- amorphous In-Zn mixed oxide with a molar In-to-Zn ratio of 2:1, hydroxyl's O at interstitial H (charge +1): r²SCAN (remark: such values missed their lab check; a learned potential made the glass; some sites aren't minima in HSE06; some sites include a lasting rearrangement of the glass) average magnitude of C_Q = e²qQ/h for ¹⁷O across 32 sites 5.23 MHz, lower end of the range of ¹⁷O C_Q magnitudes across 32 sites 3.03 MHz, maximum magnitude of the ¹⁷O quadrupolar coupling constant C_Q over 32 sites 7.23 MHz, standard deviation (1σ) of the magnitude of the ¹⁷O quadrupolar coupling constant C_Q over 32 sites 0.95 MHz, mean abs(C_Q) of ¹⁷O over 5 sites coordinated by 2 In 5.21 MHz, mean magnitude of the ¹⁷O quadrupolar coupling constant C_Q over the 10 sites coordinated by 2 In and 1 Zn 4.90 MHz
- a-In–Ga–Zn–O with cation ratio In:Ga:Zn = 5:1:6, hydroxyl's O at interstitial H (charge +1): LAK on r2SCAN geometries (remark: such values missed their lab check; a learned potential made the glass; some sites aren't minima in HSE06; some sites include a lasting rearrangement of the glass) average magnitude of C_Q = e²qQ/h for ¹⁷O across 30 sites 5.59 MHz, lower end of the range of ¹⁷O C_Q magnitudes across 30 sites 3.61 MHz, maximum magnitude of the ¹⁷O quadrupolar coupling constant C_Q over 30 sites 7.37 MHz, standard deviation (1σ) of the magnitude of the ¹⁷O quadrupolar coupling constant C_Q over 30 sites 1.16 MHz, mean magnitude of the ¹⁷O quadrupolar coupling constant C_Q over the 11 sites coordinated by 2 In and 1 Zn 5.60 MHz, mean abs(C_Q) of ¹⁷O over 7 sites coordinated by 3 In 5.84 MHz
- amorphous In-Zn mixed oxide with a molar In-to-Zn ratio of 1:1, O atom (of those within 4 Å) whose 1s level changes most at an O vacancy holding two H (charge 0): HSE06 on r2SCAN geometries (remark: such values missed their lab check; a learned potential made the glass; some sites aren't minima in HSE06; some sites include a lasting rearrangement of the glass) average magnitude of C_Q = e²qQ/h for ¹⁷O across 7 sites 2.78 MHz, lower end of the range of ¹⁷O C_Q magnitudes across 7 sites 1.38 MHz, maximum magnitude of the ¹⁷O quadrupolar coupling constant C_Q over 7 sites 5.38 MHz, standard deviation (1σ) of the magnitude of the ¹⁷O quadrupolar coupling constant C_Q over 7 sites 1.42 MHz
- a-In–Ga–Zn–O with cation ratio In:Ga:Zn = 1:1:4, O atom (of those within 4 Å) whose 1s level changes most at an O vacancy holding one H (charge -1; with two electrons trapped on metals): r²SCAN (remark: such values missed their lab check; a learned potential made the glass; most sites may ionize in a larger cell; some sites include a lasting rearrangement of the glass; most sites are probably less stable than at charge +1) average magnitude of C_Q = e²qQ/h for ¹⁷O across 22 sites 3.19 MHz, lower end of the range of ¹⁷O C_Q magnitudes across 22 sites 1.09 MHz, maximum magnitude of the ¹⁷O quadrupolar coupling constant C_Q over 22 sites 5.07 MHz, standard deviation (1σ) of the magnitude of the ¹⁷O quadrupolar coupling constant C_Q over 22 sites 1.16 MHz, average of abs(C_Q) for oxygen-17 over the 3 sites where it is bound to 1 In, 1 Ga and 2 Zn 2.57 MHz, mean magnitude of the ¹⁷O quadrupolar coupling constant C_Q over the 4 sites coordinated by 1 In and 3 Zn 2.46 MHz
- amorphous Ga-Zn oxide (Ga:Zn = 1:5), O atom (of those within 4 Å) whose 1s level changes most at an O vacancy (charge +2): LAK on r2SCAN geometries (remark: such values missed their lab check; a learned potential made the glass; some sites include a lasting rearrangement of the glass) average magnitude of C_Q = e²qQ/h for ¹⁷O across 29 sites 2.99 MHz, lower end of the range of ¹⁷O C_Q magnitudes across 29 sites 0.76 MHz, maximum magnitude of the ¹⁷O quadrupolar coupling constant C_Q over 29 sites 5.18 MHz, standard deviation (1σ) of the magnitude of the ¹⁷O quadrupolar coupling constant C_Q over 29 sites 1.16 MHz, mean magnitude of the ¹⁷O quadrupolar coupling constant C_Q over the 5 sites coordinated by 1 Ga and 2 Zn 4.41 MHz, mean magnitude of the ¹⁷O quadrupolar coupling constant C_Q over the 12 sites coordinated by 1 Ga and 3 Zn 2.78 MHz
- a-In–Ga–Zn–O with cation ratio In:Ga:Zn = 4:1:1, O atom (of those within 4 Å) whose 1s level changes most at an O vacancy holding one H (charge +1): HSE06 on r2SCAN geometries (remark: such values missed their lab check; a learned potential made the glass; some sites include a lasting rearrangement of the glass) average magnitude of C_Q = e²qQ/h for ¹⁷O across 21 sites 3.64 MHz, lower end of the range of ¹⁷O C_Q magnitudes across 21 sites 0.85 MHz, maximum magnitude of the ¹⁷O quadrupolar coupling constant C_Q over 21 sites 6.23 MHz, standard deviation (1σ) of the magnitude of the ¹⁷O quadrupolar coupling constant C_Q over 21 sites 1.57 MHz, mean magnitude of the ¹⁷O quadrupolar coupling constant C_Q over the 4 sites coordinated by 2 In and 1 Ga 5.18 MHz, mean abs(C_Q) of ¹⁷O over 3 sites coordinated by 3 In 4.48 MHz
- amorphous In-Zn oxide (In:Zn = 1:3), O atom (of those within 4 Å) whose 1s level changes most at an O vacancy holding one H (charge -1; with two electrons trapped on metals): r²SCAN (remark: such values missed their lab check; a learned potential made the glass; most sites may ionize in a larger cell; some sites aren't minima in HSE06; some sites include a lasting rearrangement of the glass; most sites are probably less stable than at charge +1) mean magnitude of the ¹⁷O quadrupolar coupling constant C_Q over the 3 sites coordinated by 1 In and 3 Zn 2.50 MHz, mean abs(C_Q) of ¹⁷O over 3 sites coordinated by 3 Zn 3.97 MHz, mean abs(C_Q) of ¹⁷O over 5 sites coordinated by 4 Zn 2.43 MHz